{"formula": "(312̄) Y₅NiS₄ surface", "sg": "C2/m, no. 12", "case": "NM calculation", "xc": "r2SCAN meta-GGA", "E_vac − EF [eV]": 2.75}
{"formula": "Co₇Ge₃", "sg": "C2/m, no. 12", "xc": "r2SCAN meta-GGA", "V/N [Å^3/atom]": 11.5}
{"formula": "scheelite-type AgTcO₄", "xc": "HSE06 hybrid DFT", "calculated Eg^dir [eV]": 3.55, "mass density [g/cm3]": 5.11, "E_hull (compound itself excluded from the hull) [meV per atom]": -126}
{"formula": "Pa3Sb", "sg": "Pm-3m", "xc": "r2SCAN meta-GGA", "mass density [g/cm3]": 13.96, "E_hull (compound itself excluded from the hull) [meV per atom]": -15, "cohesive energy per atom [eV/atom]": 5.81, "DOS(EF) [per eV per atom]": 1.51}
{"formula": "CaYAlO₄", "sg": "I4mm, no. 107", "xc": "r2SCAN meta-GGA", "V/N [Å^3/atom]": 11.2}
{"formula": "K₂Ga₂Sb₂O₇", "sg": "P3̄, no. 147", "xc": "DD-r2SCANH with spin-orbit coupling", "calculated E_gap [eV]": 5.82}
{"formula": "LaCuSi", "sg": "P6₃/mmc, no. 194", "xc": "r2SCAN+rVV10", "heat of formation [eV/atom]": -0.67}
{"formula": "YAlC", "sg": "Cmcm, no. 63", "xc": "optB86b-vdW", "net spin moment [μB/atom]": 0.00}
{"formula": "Zr₂Si", "sg": "I4/mcm, no. 140", "xc": "isotropic Eliashberg theory in r2SCAN", "superconducting critical temperature Tc from the isotropic Eliashberg equations [K]": 0.0}
{"formula": "ScTi₃N₄", "sg": "R3̄m, no. 166", "xc": "r2SCAN meta-GGA", "V/N [Å^3/atom]": 9.9}
{"formula": "KHf₃Te₆", "sg": "P3̄m1, no. 164", "xc": "r2SCAN meta-GGA", "charge-current spin polarization Pj (majority spin positive) [%]": 0.00, "minimum directional plasma frequency [eV]": 0.26, "largest principal plasma frequency [eV]": 2.90, "ρ × λ [10⁻¹⁶ Ω m²]": 42.6, "best-axis resistivity scaling figure of merit ρ0 × λ [10⁻¹⁶ Ω m²]": 28.5, "RMS Fermi velocity vF,rms [10⁵ m/s]": 4.68}
{"formula": "Mg₂SnGeP₄", "sg": "I4̄, no. 82", "xc": "r2SCAN meta-GGA", "ε∞ (r2SCAN)": 8.28}
{"formula": "Fe2Co3Ga", "sg": "P-3m1", "xc": "GGA-PBEsol", "maximum local magnetic moment [Bohr magnetons]": 2.77, "magnetization [T]": 1.68, "absolute spin polarisation at the Fermi level [%]": 11, "magnetic energy difference ΔE = E_other − EFM (lowest-energy other order) [meV per magnetic atom]": 85}
{"formula": "Ba(N₃)Cl", "sg": "P2₁/m, no. 11", "xc": "r2SCAN, without spin-orbit coupling, over all directions", "electron effective mass [m_0]": 1.04}
{"formula": "Cu2HgSnSeS3", "sg": "Cm", "case": "temperature: 300", "xc": "HSE06 hybrid DFT", "phonon thermal conductivity along c at 300 K from Boltzmann transport calculations with the HSE06 hybrid functional [W m-1 K-1]": 2.11}
{"formula": "(110) cubic BaSnO₃ surface", "xc": "r2SCAN meta-GGA", "E_surf [J/m2]": 1.44}